Computed values

At the HISS+SOC level, Pt8Ag3PdGe4 (Cm) (remark: doubtful: it includes the strain energy of another functional's geometry) shows an alloy formation enthalpy from the C2/m parent compounds Pt2PdGe and Pt2AgGe of 1.966 meV atom⁻¹.